Calculated properties

Y3RhAl5 [R-3m] by r2SCAN meta-GGA => cell volume per atom 19.5 Å^3/atom
SnPdTh [F4̄3m, No. 216] by r²SCAN+rVV10 => cell volume per atom 25.7 Å^3/atom
Al₃O₄F [Cc, No. 9] by r2SCAN meta-GGA => cell volume per atom 8.9 Å^3/atom
Cr2AlB2 [Cmmm] by GGA-PBE => cell volume per atom 9.5 Å^3/atom